Calculated properties

- ZrYPSe (R3m), neutral vacant P site (Va_{P}), 28-atom supercell: v2-sregTM density of states within about 0.4 eV of the Fermi energy 0.485 states/eV per atom
- Pb2TiRuO6 (Pm): r2SCAN+D3(BJ) volume 13.6 Å3/atom